| crystal | space group | case | method | remark | result |
|---|---|---|---|---|---|
| VHfS₂Se₂ | Cm, #8 | - | r2SCAN+D3(BJ)-ATM | - | density of states within about 0.2 eV of the Fermi level 0.286 states/eV per atom; spin polarisation near the Fermi level 67.97 %; largest spin moment on one atom 1.341 μB |
| CoGaGe | F-43m | (110) surface, 11.8 Å film | BEEF-vdW | - | density of states within about 0.2 eV of the Fermi level 0.692 states/eV per atom |
| Sr4CaZn | P4/mmm | - | PBEsol | - | density of states within about 0.2 eV of the Fermi level 1.134 states/eV per atom; shear modulus (Hill average) 10.47 GPa; Young's modulus (Hill average) 25.95 GPa; elastic constant C11 37.86 GPa; elastic constant C12 1.46 GPa; elastic constant C13 11.57 GPa |
| Sc2Pt5Zn | - | (100) film, about 8 Å thick (on the ordered crystal's own axes), with Pd for the outermost Pt | PBEsol | - | density of states within about 0.2 eV of the Fermi level 0.400 states/eV per atom |
| YZr2Ga | - | (110) film, about 8 Å thick (on the ordered crystal's own axes), with Hf for the outermost Zr | PBEsol | - | density of states within about 0.2 eV of the Fermi level 1.164 states/eV per atom |
| Cu₂PtFe(110) surface | P4mm, #99 | 9.5-Å-thick slab | PBEsol | - | density of states within about 0.2 eV of the Fermi level 0.661 states/eV per atom; spin polarisation near the Fermi level -40.02 %; largest spin moment on one atom 3.025 μB |
| ZnAgHf | - | (112̄0)-oriented film, thickness of about 9 Å, with substitution of the outermost Ag by Au | HSE06 | - | density of states within about 0.2 eV of the Fermi level 0.710 states/eV per atom |
| Mg4Pd2GaAl | P-6m2 | (11-20) surface, 8.8 Å film | HSE06 | doubtful | density of states within about 0.2 eV of the Fermi level 0.471 states/eV per atom |